Calculated properties

We ran a collision-limit estimate on CCSD(T)//PBE0-D3(BJ) on the gas-phase reaction [Ga(vinyl)3]2 → 2 Ga(vinyl)3 (remark: not checked against measurements; the dimer is a loose pair; at the collision or kT/h limit) and found that its upper bound on log10(k∞/s⁻¹) at 300 °C is 13.1.
When the gas-phase reaction TaF4(NEtMe) → TaF3(NEtMe) + F is calculated with a collision-limit estimate on ωB97M-V//PBE0-D3(BJ) (remark: not checked against measurements), the upper bound on log10(k∞/s⁻¹) at 200 °C is -47.2, the upper bound on log10(k∞/s⁻¹) at 300 °C is -36.0 and the upper bound on log10(k∞/s⁻¹) at 400 °C is -28.1.
When the gas-phase reaction InMe2(NEt2) → InMe(NEt2) + Me is calculated with a collision-limit estimate on r2SCAN-D4//PBE0-D3(BJ) (remark: not checked against measurements), the upper bound on log10(k∞/s⁻¹) at 200 °C is -7.7, the upper bound on log10(k∞/s⁻¹) at 300 °C is -3.1 and the upper bound on log10(k∞/s⁻¹) at 400 °C is 0.1.
We ran a collision-limit estimate on CCSD(T)//PBE0-D3(BJ) on the gas-phase reaction Cu(hfac)(vtms) → Cu(vtms) + hfac (hfac: hexafluoroacetylacetonato, vtms: vinyltrimethylsilane) (remark: not checked against measurements) and found that its upper bound on log10(k∞/s⁻¹) at 200 °C is -35.8, its upper bound on log10(k∞/s⁻¹) at 300 °C is -25.8 and its upper bound on log10(k∞/s⁻¹) at 400 °C is -18.7.
When the gas-phase reaction ZnMe2(NHMe2) → ZnMe2 + HNMe2 is calculated with a collision-limit estimate on PBE0-D3(BJ) (remark: not checked against measurements), the upper bound on log10(k∞/s⁻¹) at 200 °C is 13.0.
We ran a collision-limit estimate on ωB97M-V//PBE0-D3(BJ) on the gas-phase reaction HfF → Hf + F (remark: not checked against measurements; spin-orbit coupling is treated only roughly) and found that its upper bound on log10(k∞/s⁻¹) at 200 °C is -56.1, its upper bound on log10(k∞/s⁻¹) at 300 °C is -43.6 and its upper bound on log10(k∞/s⁻¹) at 400 °C is -34.9.
When the gas-phase reaction GeMe2(OMe)2 → GeMe2(OMe) + OMe is calculated with a collision-limit estimate on ωB97M-V//PBE0-D3(BJ) (remark: not checked against measurements), the upper bound on log10(k∞/s⁻¹) at 200 °C is -23.3, the upper bound on log10(k∞/s⁻¹) at 300 °C is -15.9 and the upper bound on log10(k∞/s⁻¹) at 400 °C is -10.6.
When the gas-phase reaction LaCp2F → LaCp2 + F is calculated with a collision-limit estimate on CCSD(T)//PBE0-D3(BJ) (remark: not checked against measurements; a large T1 diagnostic), the upper bound on log10(k∞/s⁻¹) at 200 °C is -56.2, the upper bound on log10(k∞/s⁻¹) at 300 °C is -43.7 and the upper bound on log10(k∞/s⁻¹) at 400 °C is -34.9.
When the gas-phase reaction GeCl3Br → GeCl2Br + Cl is calculated with a collision-limit estimate on r2SCAN-D4//PBE0-D3(BJ) (remark: not checked against measurements), the upper bound on log10(k∞/s⁻¹) at 200 °C is -21.4, the upper bound on log10(k∞/s⁻¹) at 300 °C is -14.6 and the upper bound on log10(k∞/s⁻¹) at 400 °C is -9.8.
When the gas-phase reaction [In(NH2)3]2 → 2 In(NH2)3 is calculated with a collision-limit estimate on r2SCAN-D4//PBE0-D3(BJ) (remark: not checked against measurements), the upper bound on log10(k∞/s⁻¹) at 200 °C is -2.6, the upper bound on log10(k∞/s⁻¹) at 300 °C is 1.2 and the upper bound on log10(k∞/s⁻¹) at 400 °C is 4.0.
When the gas-phase reaction SiMe3(NEt2) → SiMe3 + NEt2 is calculated with a collision-limit estimate on ωB97M-V//PBE0-D3(BJ) (remark: not checked against measurements), the upper bound on log10(k∞/s⁻¹) at 200 °C is -24.3, the upper bound on log10(k∞/s⁻¹) at 300 °C is -16.7 and the upper bound on log10(k∞/s⁻¹) at 400 °C is -11.3.
When the gas-phase reaction Ba(dmap)2 → Ba(dmap) + dmap (dmap: 1-dimethylamino-2-propoxo) is calculated with a collision-limit estimate on ωB97M-V//PBE0-D3(BJ) (remark: not checked against measurements), the upper bound on log10(k∞/s⁻¹) at 200 °C is -27.6, the upper bound on log10(k∞/s⁻¹) at 300 °C is -19.0 and the upper bound on log10(k∞/s⁻¹) at 400 °C is -12.9.
We ran a collision-limit estimate on r2SCAN-D4//PBE0-D3(BJ) on the gas-phase reaction TeBr → Te + Br (remark: not checked against measurements; spin-orbit coupling is treated only roughly) and found that its upper bound on log10(k∞/s⁻¹) at 200 °C is -10.7, its upper bound on log10(k∞/s⁻¹) at 300 °C is -6.3 and its upper bound on log10(k∞/s⁻¹) at 400 °C is -3.2.
When the gas-phase reaction GeH3(OtBu) → GeH2(OtBu) + H is calculated with a collision-limit estimate on r2SCAN-D4//PBE0-D3(BJ) (remark: not checked against measurements), the upper bound on log10(k∞/s⁻¹) at 200 °C is -19.7, the upper bound on log10(k∞/s⁻¹) at 300 °C is -13.3 and the upper bound on log10(k∞/s⁻¹) at 400 °C is -8.8.
When the gas-phase reaction [Ga(SiH3)3]2 → 2 Ga(SiH3)3 is calculated with a collision-limit estimate on CCSD(T)//PBE0-D3(BJ) (remark: not checked against measurements), the upper bound on log10(k∞/s⁻¹) at 200 °C is 11.1 and the upper bound on log10(k∞/s⁻¹) at 300 °C is 12.9.
We ran a collision-limit estimate on CCSD(T)//PBE0-D3(BJ) on the gas-phase reaction BHI2 → BHI + I (remark: not checked against measurements) and found that its upper bound on log10(k∞/s⁻¹) at 200 °C is -21.1, its upper bound on log10(k∞/s⁻¹) at 300 °C is -14.5 and its upper bound on log10(k∞/s⁻¹) at 400 °C is -9.9.
We ran a collision-limit estimate on PBE0-D3(BJ) on the gas-phase reaction GaMe2(OPh) → GaMe2 + OPh (remark: not checked against measurements) and found that its upper bound on log10(k∞/s⁻¹) at 200 °C is -17.2, its upper bound on log10(k∞/s⁻¹) at 300 °C is -10.8 and its upper bound on log10(k∞/s⁻¹) at 400 °C is -6.4.
We ran a collision-limit estimate on CCSD(T)//PBE0-D3(BJ) on the gas-phase reaction Sc(allyl)3 → Sc(allyl)2 + allyl (remark: not checked against measurements; the program warned about an electronic state) and found that its upper bound on log10(k∞/s⁻¹) at 200 °C is -14.4, its upper bound on log10(k∞/s⁻¹) at 300 °C is -8.5 and its upper bound on log10(k∞/s⁻¹) at 400 °C is -4.4.
We ran a collision-limit estimate on PBE0-D3(BJ) on the gas-phase reaction Cu(hfac)(CNMe) → Cu(hfac) + CNMe (CNMe: methyl isocyanide, hfac: hexafluoroacetylacetonato) (remark: not checked against measurements) and found that its upper bound on log10(k∞/s⁻¹) at 200 °C is -4.7, its upper bound on log10(k∞/s⁻¹) at 300 °C is -0.9 and its upper bound on log10(k∞/s⁻¹) at 400 °C is 1.7.
When the gas-phase reaction Hf(OMe)4(py) → Hf(OMe)4 + pyridine (py: pyridine) is calculated with a collision-limit estimate on CCSD(T)//PBE0-D3(BJ) (remark: not checked against measurements), the upper bound on log10(k∞/s⁻¹) at 200 °C is 10.9, the upper bound on log10(k∞/s⁻¹) at 300 °C is 12.2 and the upper bound on log10(k∞/s⁻¹) at 400 °C is 13.0.
We ran a collision-limit estimate on PBE0-D3(BJ) on the gas-phase reaction HfCl3(NSi2H6) → HfCl3 + NSi2H6 (NSi2H6: disilylamido) (remark: not checked against measurements) and found that its upper bound on log10(k∞/s⁻¹) at 200 °C is -31.9, its upper bound on log10(k∞/s⁻¹) at 300 °C is -22.9 and its upper bound on log10(k∞/s⁻¹) at 400 °C is -16.6.
We ran a collision-limit estimate on ωB97M(2)//PBE0-D3(BJ) on the gas-phase reaction Y(OiPr)3 → Y(OiPr)2 + OiPr (remark: not checked against measurements) and found that its upper bound on log10(k∞/s⁻¹) at 200 °C is -32.2, its upper bound on log10(k∞/s⁻¹) at 300 °C is -23.2 and its upper bound on log10(k∞/s⁻¹) at 400 °C is -17.0.
When the gas-phase reaction ZnH(SH) → ZnH + SH is calculated with a collision-limit estimate on ωB97M-V//PBE0-D3(BJ) (remark: not checked against measurements), the upper bound on log10(k∞/s⁻¹) at 200 °C is -23.3, the upper bound on log10(k∞/s⁻¹) at 300 °C is -16.3 and the upper bound on log10(k∞/s⁻¹) at 400 °C is -11.5.
We ran a collision-limit estimate on r2SCAN-D4//PBE0-D3(BJ) on the gas-phase reaction SiMe2(OMe)2 → SiMe2(OMe) + OMe (remark: not checked against measurements) and found that its upper bound on log10(k∞/s⁻¹) at 200 °C is -32.2, its upper bound on log10(k∞/s⁻¹) at 300 °C is -23.2 and its upper bound on log10(k∞/s⁻¹) at 400 °C is -16.8.
We ran a collision-limit estimate on r2SCAN-D4//PBE0-D3(BJ) on the gas-phase reaction PbI3 → PbI2 + I (remark: not checked against measurements) and found that its upper bound on log10(k∞/s⁻¹) at 200 °C is 7.9, its upper bound on log10(k∞/s⁻¹) at 300 °C is 9.3 and its upper bound on log10(k∞/s⁻¹) at 400 °C is 10.4.
We ran a collision-limit estimate on CCSD(T)//PBE0-D3(BJ) on the gas-phase reaction YCl3(CO) → YCl3 + CO (remark: not checked against measurements) and found that its upper bound on log10(k∞/s⁻¹) at 200 °C is 10.2, its upper bound on log10(k∞/s⁻¹) at 300 °C is 11.3 and its upper bound on log10(k∞/s⁻¹) at 400 °C is 12.1.
We ran a collision-limit estimate on CCSD(T)//PBE0-D3(BJ) on the gas-phase reaction GeH2(PMe3) → GeH2 + PMe3 (remark: not checked against measurements) and found that its upper bound on log10(k∞/s⁻¹) at 200 °C is 1.8, its upper bound on log10(k∞/s⁻¹) at 300 °C is 4.4 and its upper bound on log10(k∞/s⁻¹) at 400 °C is 6.3.
We ran a collision-limit estimate on ωB97M(2)//PBE0-D3(BJ) on the gas-phase reaction Ta(NtBu)(OiPr)3 → Ta(NtBu)(OiPr)2 + OiPr (remark: not checked against measurements) and found that its upper bound on log10(k∞/s⁻¹) at 200 °C is -32.1, its upper bound on log10(k∞/s⁻¹) at 300 °C is -22.7 and its upper bound on log10(k∞/s⁻¹) at 400 °C is -16.1.
We ran a collision-limit estimate on ωB97M(2)//PBE0-D3(BJ) on the gas-phase reaction P(vinyl)3 → P(vinyl)2 + vinyl (remark: not checked against measurements) and found that its upper bound on log10(k∞/s⁻¹) at 200 °C is -15.5, its upper bound on log10(k∞/s⁻¹) at 300 °C is -9.4 and its upper bound on log10(k∞/s⁻¹) at 400 °C is -5.2.
When the gas-phase reaction Sb(SiMe3)3 → Sb(SiMe3)2 + SiMe3 is calculated with a collision-limit estimate on CCSD(T)//PBE0-D3(BJ) (remark: not checked against measurements), the upper bound on log10(k∞/s⁻¹) at 200 °C is -9.5, the upper bound on log10(k∞/s⁻¹) at 300 °C is -4.2 and the upper bound on log10(k∞/s⁻¹) at 400 °C is -0.6.
We ran a collision-limit estimate on ωB97M-V//PBE0-D3(BJ) on the gas-phase reaction Ru(OAc)2 → Ru(OAc) + OAc (remark: not checked against measurements) and found that its upper bound on log10(k∞/s⁻¹) at 200 °C is -29.0, its upper bound on log10(k∞/s⁻¹) at 300 °C is -20.3 and its upper bound on log10(k∞/s⁻¹) at 400 °C is -14.3.
When the gas-phase reaction MgCl(NEt2) → MgCl + NEt2 is calculated with a collision-limit estimate on CCSD(T)//PBE0-D3(BJ) (remark: not checked against measurements), the upper bound on log10(k∞/s⁻¹) at 200 °C is -14.8, the upper bound on log10(k∞/s⁻¹) at 300 °C is -9.1 and the upper bound on log10(k∞/s⁻¹) at 400 °C is -5.0.